DFT results

compound, functional, remark, "common logarithm of the rate constant of the forward reaction in s⁻¹ per site, at 200 °C and unit coverages", "common logarithm of the rate constant of the forward reaction in s⁻¹ per site, at 300 °C and unit coverages", "common logarithm of the rate constant of the forward reaction in s⁻¹ per site, at 400 °C and unit coverages", log10 of the reverse reaction rate per site in s⁻¹ at unit coverages and 300 °C
reaction CH3N(C)CH2C* + O* → CH3N(C)CHC* + OH* on the Ni(111) surface, harmonic transition-state theory on rev-vdW-DF2, this method missed its lab check on barriers, 2.7, 4.5, 5.7, 5.5